Simulation summary

[r2SCAN meta-GGA] AgRhZr₄ (space group No. 65): width of hyperbolic range = 0.00 eV, mean interband ε2 from 800 to 2500 nm = 48
[r2SCAN meta-GGA] AgAu6Ga2 (space group Amm2): states at Fermi level with spin-orbit coupling = 0.28 per eV per atom
[r2SCAN meta-GGA] Li4CuNBr2 (space group Immm): electrons per atom (filled shells, Cu 3d) = 9.6, band centre from the valence band top (filled shells, Cu 3d) = -2.54 eV, electrons per atom (filled shells, N 2p) = 4.9, band centre from the valence band top (filled shells, N 2p) = -3.15 eV, electrons per atom (filled shells, Br 4p) = 5.7, band centre from the valence band top (filled shells, Br 4p) = -4.98 eV
[r2SCAN meta-GGA] CeLaLi₂O₂Se₂ (space group No. 99): energy above hull = 0.0 meV/atom, cohesive energy = 5.39 eV/atom, density = 5.34 g/cm³